Calculated properties

At the G0W0 from r²SCAN level, chrysoberyl (BeAl2O4) (start: r²SCAN) shows a minimum direct G0W0 band gap (r2SCAN starting point) of 9.98 eV and a difference between the direct and fundamental band gaps (G0W0 from r2SCAN) of 0.00 eV. When BeAl2O4 (Pnma) is measured, the band gap is 9.0 eV (approximate value). According to G0W0 from r²SCAN, tetragonal CaPb2I6 (calcium lead iodide) (I-4m2) (start: r²SCAN) has a minimum direct G0W0 band gap (r2SCAN starting point) of 2.87 eV and a difference between the direct and fundamental band gaps (G0W0 from r2SCAN) of 0.00 eV. According to G0W0 from r²SCAN, Ba2Cu2ThTe5 (C2/m) (start: r²SCAN) has a minimum direct G0W0 band gap (r2SCAN starting point) of 0.92 eV and a difference between the direct and fundamental band gaps (G0W0 from r2SCAN) of 0.14 eV. According to G0W0 from r²SCAN, monoclinic NaSb2F7 (C2) has a minimum direct G0W0 band gap (r2SCAN starting point) of 7.76 eV and a difference between the direct and fundamental band gaps (G0W0 from r2SCAN) of 0.24 eV. According to G0W0 from r²SCAN, Ba2Be4Al2O9 (P-62c) has a minimum direct G0W0 band gap (r2SCAN starting point) of 6.62 eV and a difference between the direct and fundamental band gaps (G0W0 from r2SCAN) of 0.00 eV. At the G0W0 from r²SCAN level, cubic Mg2RuH6 (magnesium ruthenium hydride) (Fm-3m) (start: r²SCAN) shows a minimum direct G0W0 band gap (r2SCAN starting point) of 4.74 eV and a difference between the direct and fundamental band gaps (G0W0 from r2SCAN) of 0.00 eV. According to G0W0 from r²SCAN, orthorhombic ScOF (Pca2_1) has a minimum direct G0W0 band gap (r2SCAN starting point) of 7.51 eV and a difference between the direct and fundamental band gaps (G0W0 from r2SCAN) of 0.08 eV. According to G0W0 from r²SCAN, SnWO4 (P213) (start: r²SCAN) has a minimum direct G0W0 band gap (r2SCAN starting point) of 5.73 eV and a difference between the direct and fundamental band gaps (G0W0 from r2SCAN) of 0.01 eV. In experiments on it, the optical gap is 2.91 eV (β, powder, microcubes). According to G0W0 from r²SCAN, tetragonal CrTiO5 (chromium titanium oxide) (P4/n) (start: r²SCAN) has a minimum direct G0W0 band gap (r2SCAN starting point) of 3.07 eV and a difference between the direct and fundamental band gaps (G0W0 from r2SCAN) of 0.22 eV. At the G0W0 from r²SCAN level, delafossite CuCoO2 (R-3m) (start: r²SCAN) shows a minimum direct G0W0 band gap (r2SCAN starting point) of 1.91 eV and a difference between the direct and fundamental band gaps (G0W0 from r2SCAN) of 0.65 eV. According to G0W0 from r²SCAN, orthorhombic LiBaSb (lithium barium antimonide) (Pnma) (start: r²SCAN) has a minimum direct G0W0 band gap (r2SCAN starting point) of 1.35 eV and a difference between the direct and fundamental band gaps (G0W0 from r2SCAN) of 0.00 eV. At the G0W0 from r²SCAN level, tetragonal Rb2BeGeO4 (I-4) shows a minimum direct G0W0 band gap (r2SCAN starting point) of 7.12 eV and a difference between the direct and fundamental band gaps (G0W0 from r2SCAN) of 0.00 eV. At the G0W0 from r²SCAN level, tetragonal BPSe2S2 (P-4) shows a minimum direct G0W0 band gap (r2SCAN starting point) of 2.91 eV and a difference between the direct and fundamental band gaps (G0W0 from r2SCAN) of 0.00 eV.